Computed values

We ran r2SCAN on iron at an interstitial site (Fe_i) in HfO2 (space group Pca21) (in the lowest form on its migration path) (remark: a rival form or path lies close; the supercell may bias an open shell's anisotropy; not checked against measurements) and found that its algebraically smallest eigenvalue of Pij, the elastic dipole tensor, in the +3 charge state with EF at the valence-band edge (positive if the crystal expands) is 12.6 eV, its middle of the three eigenvalues of the elastic dipole P, charge state q = +3, Fermi level pinned at the VBM, P > 0 for expansion is 16.4 eV and its most positive principal value of the elastic dipole tensor for charge state +3, Fermi level pinned at the VBM (positive for an expansive defect) is 36.9 eV.

We ran r2SCAN on a zinc-for-tantalum substitution (Zn_Ta) in B-Ta2O5 (space group C2/c) (remark: this charge state isn't settled) and found that its closest zinc–oxygen distance, charge state +3 is 1.83 angstrom and its off-centre displacement of the Zn atom at charge +3 is 1.47 angstrom.

We ran optB88-vdW//rev-vdW-DF2 on the surface reaction CH3CCHC(CH2)O_ads → CH3CCHC(CH)O_ads + H_ads on single-crystal Mo(321) (remark: not checked against measurements) and found that its ΔE_rxn (species adsorbed separately) is -0.31 eV.

When a short-circuited NiSi2(001)/AlN(0001)/NiSi2(001) capacitor with a wurtzite film and Si-terminated electrodes (8 cation planes thick, fluorite-type NiSi2 strained to fit the film, abrupt single-domain model, planes counted from the interface that the polarization points away from) is calculated with r2SCAN+rVV10 (remark: not checked against measurements; an electrode reconstructed), the polar cation–anion offset (out of plane, cation plane no. 7) is 0.60 angstrom and the polar cation–anion offset (out of plane, cation plane no. 8) is 0.62 angstrom.

When tetrakis(dimethylamido)hafnium adsorbed on a full inhibitor layer of acetylacetone (enol) (bound by Hacac → C5H7O2* + H*; 2.6 per nm²), less one molecule per cell, on pristine C54-TiSi2(001) (1.57 nm² cell, gas at 10 Pa) is calculated with transition-state theory on rev-vdW-DF2//r2SCAN+rVV10 (remark: not checked against measurements; the slab has a lower form; with estimated vibrations), the log₁₀ of the equilibrium fractional surface coverage of the undissociated molecule at 250 °C, reactions excluded is -0.5.

When wz-AlN with a cation-site Gd concentration of 33.3% ((0001) film at 0% biaxial strain, one quasi-random Al32Gd16N48 cell, single domain) is calculated with r2SCAN+rVV10 (remark: not checked against measurements), the stress-form piezoelectric constant (e33) is 1.81 C/m2, the stress-form piezoelectric constant (e31) is -0.78 C/m2, the stress-form piezoelectric constant (e15) is -0.47 C/m2 and the e31,f is -1.69 C/m2.

We ran HSE06 on a tantalum-for-zinc substitution (Ta_Zn) in cubic ZnTe and found that its lowest stable net charge is -1 e.

When *SiBr2Cl → *SiBrCl + *Br on TaSi2(10-12) (Si-terminated) is calculated with r2SCAN+rVV10//rev-vdW-DF2 (remark: not checked against measurements), the ΔE_rxn (species adsorbed separately) is -0.44 eV.

We ran detailed balance with unit sticking on optB88-vdW//rev-vdW-DF2 on MoOCl2* on tetragonal MoSi2(110) (Mo/Si termination) (remark: the same calculation in rev-vdW-DF2 missed its lab check on binding energies) and found that its lg(k_des/s⁻¹) at T = 200 °C is -28.2, its lg(k_des/s⁻¹) at T = 300 °C is -19.9 and its lg(k_des/s⁻¹) at T = 400 °C is -14.1.

When interstitial As in BN (space group F-43m) is calculated with G0W0@r2SCAN + r2SCAN relaxation energies (remark: a lower state may be missing; not converged with the cell's size; the host's gap may be too narrow; the guest may have taken a host atom's site; not checked against measurements), the charge-state transition level (1+/0) referenced to the VBM is 3.48 eV.

We ran rev-vdW-DF2 on the reaction cyclo[CH2CH2CHCHCH]* → CpH* + H* on N-terminated ε-TaN(10-11) (remark: this method missed its lab check; the barrier may be too low, as DFT didn't follow the whole path) and found that its energy barrier for the surface reaction from the adsorbed initial state is 0.81 eV.

When MoO2Cl2 adsorbed on a full inhibitor layer of CF3C2H4SH (bound by CF3C2H4SH + OH* → C3H4SF3* + H2O; 2.7 per nm²), less one molecule per cell, on non-crystalline Al2O3 with 7.2 surface OH groups per square nanometer (1.11 nm² cell) is calculated with transition-state theory on rev-vdW-DF2//r2SCAN+rVV10 (remark: not checked against measurements; one patch of a glass that a learned potential made; the slab has a lower form; with estimated vibrations), the molecular desorption activation energy from the local Arrhenius slope at 400 °C is 1.01 eV, the log10 of the molecular desorption rate constant in s⁻¹ at 250 °C is 7.5, the log10 of the molecular desorption rate constant in s⁻¹ at 400 °C is 9.7 and the log10 of the molecular desorption rate constant in s⁻¹ at 550 °C is 11.1.